Calculated properties

DFT-r2SCAN predicts that TiTa4Ge3 (I4/mcm, No. 140) has a magnetic moment of 0.00 μB per atom. r²SCAN+rVV10 gives TlBi (Pm-3m, No. 221) a magnetic moment of 0.00 μB per atom. DFT-r2SCAN gives TaNb8O (Immm, No. 71) a magnetic moment of 0.00 μB per atom. r²SCANh predicts that Zn2SnS4 (I-4, No. 82) has a magnetic moment of 0.00 μB per atom. DFT-r2SCAN gives GdFeNi (Imma, No. 74) a magnetic moment of 1.65 μB per atom. r²SCAN+rVV10 gives In4O5(NO3)2 (C2/c, No. 15) a magnetic moment of 0.00 μB per atom. DFT-r2SCAN predicts that γ-LiAlO2 has a magnetic moment of 0.00 μB per atom. DFT-r2SCAN gives CsNbWO6 (Cc) a magnetic moment of 0.00 μB per atom.